Task: estimate the transition-state theory on r2SCAN+rVV10 result for the reaction O-H* + acetone → O-(acetone·H)* on amorphous SiO2 with 4.1 OH per nm² (1.45 nm² cell, gas at 10 Pa) (remark: this method missed its lab check on sticking probabilities; one patch of a glass that a learned potential made; the product can fall back, so it assumes a further step that takes 1 s; the slab has a lower form).
Answer: log10 of the site-normalised net rate (s⁻¹) at 150 °C, parallel reactions not considered -8.6, log10 of the site-normalised net rate (s⁻¹) at 250 °C, parallel reactions not considered -9.7, log10 of the site-normalised net rate (s⁻¹) at 350 °C, parallel reactions not considered -10.5 and log10 of the site-normalised net rate (s⁻¹) at 450 °C, parallel reactions not considered -11.0

Q: What does transition-state theory on rev-vdW-DF2//r2SCAN+rVV10 give for the reaction [C5HF6O2]* + Mo(CO)6 → [C5HF6O2]Mo(CO)5* + CO at a full inhibitor layer of hexafluoroacetylacetone (enol) (bound by Hhfac + NH2* → C5HO2F6* + NH3; 1.7 per nm²) on amorphous Si₃N₄ film surface with NH₂ and NH site densities of 4.3 and 4.3 nm⁻², respectively (1.16 nm² slab cell, gas phase at 10 Pa) (remark: not checked against measurements; its edge-sharing tetrahedra may be unusually reactive; one patch of a glass that a learned potential made; the slab has a lower form; with estimated vibrations)?
A: The log10 of the site-normalised net rate (s⁻¹) at 150 °C, parallel reactions not considered is -16.9, the log10 of the site-normalised net rate (s⁻¹) at 250 °C, parallel reactions not considered is -13.8 and the log10 of the site-normalised net rate (s⁻¹) at 350 °C, parallel reactions not considered is -11.6.

Task: estimate the transition-state theory on optB88-vdW//r2SCAN+rVV10 result for the reaction [C4H9N]H* + HfCl4 → [C4H9N]HfCl3* + HCl at a full inhibitor layer of butylamine (bound by BuNH2 → C4H10N* + ½ H2; 2.5 per nm²) on Ru(0001) (clean surface) (1.57 nm² slab cell, gas phase at 10 Pa) (remark: not checked against measurements; from a constrained structure, not a true saddle; the products lie above the transition state; the separated products may be too high; with estimated vibrations).
Answer: log10 of the site-normalised net rate (s⁻¹) at 150 °C, parallel reactions not considered -10.6, log10 of the site-normalised net rate (s⁻¹) at 250 °C, parallel reactions not considered -8.3 and log10 of the site-normalised net rate (s⁻¹) at 350 °C, parallel reactions not considered -6.7

Task: estimate the transition-state theory on rev-vdW-DF2//r2SCAN+rVV10 result for the reaction HfCp2Me2 → Hf(C5H5)2Me* + Me* (HfCp2Me2 = bis(cyclopentadienyl)dimethylhafnium) at a full inhibitor layer of butanal (bound by butanal → C4H7O* + ½ H2; 4.0 per nm²) on bare W(110) (1.48 nm² cell, gas at 10 Pa) (remark: not checked against measurements; a product has no bond to the surface, and might desorb; from a constrained structure, not a true saddle; other bonds change too; the inhibitors move aside, over an unknown barrier; the top may be a constrained point on the way into the layer; with estimated vibrations).
Answer: log10 of the site-normalised net rate (s⁻¹) at 150 °C, parallel reactions not considered -1.7, log10 of the site-normalised net rate (s⁻¹) at 250 °C, parallel reactions not considered -1.8 and log10 of the site-normalised net rate (s⁻¹) at 350 °C, parallel reactions not considered -2.6